{"compound": "ordered PbS0.2Te0.8", "space_group": "I4/mmm", "system": "ε_biax = +2% in the (001) plane", "method": "AM05", "total energy per atom referenced to zero strain [meV per atom]": 9.473, "direction-averaged in-plane stress σip (positive for tension) [GPa]": 2.172}